formula, space group, case, functional, remark, relaxed interlayer spacing (layers 1 and 2 from the top) [Å], relaxed interlayer spacing (layers 2 and 3 from the top) [Å], relaxed interlayer spacing (layers 3 and 4 from the top) [Å]
NTi, No. 225, "suspended (100)-oriented film, 1.06 nm in thickness,, 5 atomic layers, with 5.6 H atoms/nm² adsorbed in an ordered layer on the top face", DFT (r2SCAN), the adsorbed layer is unstable against desorbing as molecules, 2.132, 2.134, 2.123
CoSi, No. 198, "suspended (111)-oriented film, 0.76 nm in thickness,, 12 atomic layers, unlike faces with the top one Co-terminated and cut 0.71 Å above the next Si layer, with 3 Cl atoms/nm² adsorbed in an ordered layer on the top face", DFT (r2SCAN), "magnetic here, unlike the bulk, perhaps spuriously", 0.528, 0.812, 0.852
Rh, No. 225, "suspended (111)-oriented film, 3.95 nm in thickness,, 18 atomic layers", DFT (r2SCAN), "magnetic here, unlike the bulk, perhaps spuriously", 2.157, 2.180, 2.205
Co, Fm-3m, "free-standing 2.94 nm thick (100) film, 17 atomic layers", DFT (PBEsol), -, 1.663, 1.757, 1.725